Computed values

wurtzite CoO(0001) with 5.7 bridging OH per nm² (a model of cobalt's native oxide) versus amorphous SiO2 with 4.1 OH per nm², initial uptake of Mo(C6H6)2 with no inhibitor, precursor at 10 Pa; transition-state theory on rev-vdW-DF2//r²SCAN+rVV10 (no better than guessing on published processes) (remark: this method missed its lab check on sticking probabilities; first steps on ideal surfaces, not a film's selectivity; one patch of a glass that a learned potential made; the limits are for a further step that takes 1 s or no time; the slab has a lower form; this approach missed its lab check on selectivity; this method nearly closes the oxide's gap; uptake on SiO2 may be too low; uptake on oxidised Co may be too low); lower limit of log10(uptake rate on oxidized Co / uptake rate on SiO$_2$) at 150 °C: -2.4; lower limit of log10(uptake rate on oxidized Co / uptake rate on SiO$_2$) at 250 °C: -1.8; lower limit of log10(uptake rate on oxidized Co / uptake rate on SiO$_2$) at 350 °C: -1.4; upper estimate of the log10 relative uptake rate, surface-oxidized Co versus SiO$_2$, at 150 °C: 1.0; upper estimate of the log10 relative uptake rate, surface-oxidized Co versus SiO$_2$, at 250 °C: 3.6; upper estimate of the log10 relative uptake rate, surface-oxidized Co versus SiO$_2$, at 350 °C: 5.3